Compound, Space group, Theory, Average volume per atom [Å^3/atom]
Re₃H, P3̄1m, r²SCAN, 11